Simulation summary

CaBiS$_2$Br (C2/m) (biaxially strained by +3% in the (010) plane) was studied in GW (G0W0 from PBE), where its computed band gap equals 3.1 eV.